[DFT (PBEsol)] Bi1 O8 V1 Y2 [I4̄m2] (remark: doubtful): electron band mass = 1.27 m_0
[PET-OMat-S (machine-learned potential)] Hf3AgAu2Zn6 [Immm]: volume = 16.7 A^3/atom
[DFT (r2SCAN)] As1 In3 P2 [Pmm2]: volume = 26.6 A^3/atom
[DFT (r2SCAN)] Bi1 Ca2 Rb2 Sb1 [P4mm]: volume = 42.1 A^3/atom
[HSE12s] In1 Rh2 Si1 [P4/mmm]: calculated E_g = 0.00 eV
[DFT-LDA] In1 Mg1 Zn1 [F4̄3m], lattice fixed to that of MgAuIn (remark: without LO-TO splitting): ω_max(Γ) = 195 cm-1
[HISS] Al6 Fe1 Ga2 [P6̄2m]: volume = 15.5 A^3/atom
[DFT (PBEsol)] Ti3N4 [R-3m] (remark: without LO-TO splitting): ω_max(Γ) = 709 cm-1
[DFT (PBEsol)] rocksaline MgMoN₂, (101̄0) in-plane biaxial strain of +1.5% (remark: without LO-TO splitting): ω_max(Γ) = 758 cm-1
[r2SCAN+rVV10] Ni1 Ru1 Sn2 Ta2 [I4̄2d]: formation energy from the elements = -0.29 eV atom⁻¹
[hybrid DFT (HSE06)] Ir1 Ru1 Y1 [Imma], (001) in-plane biaxial strain of +1.5%: calculated E_g = 0.00 eV
[hybrid DFT (HSE06)] Ba3 Cd1 O4 [Cmmm]: calculated minimum direct energy gap = 3.034 eV
[DFT-LDA] Al1 As1 O6 Sr2 [Fm3̄m], -1% strain applied along the [111] axis: calculated E_g = 1.20 eV
[PBEsol+D3(BJ)] rock-salt potassium fluoride, (111) in-plane biaxial strain of -1.6%: strain energy = 1.629 meV/atom, half-trace of the in-plane stress tensor (compression negative) = -0.883 GPa
[HISS] rock-salt cadmium sulfide [Fm3̄m], (110) in-plane biaxial strain of -0.5%: calculated E_g = 1.66 eV; vs observed: unstrained CdS (wurtzite, P63mc): band gap 2.45 eV
[DFT (PBEsol)] Ta7Pt [I4/mmm]: bulk modulus B_0 = 225 GPa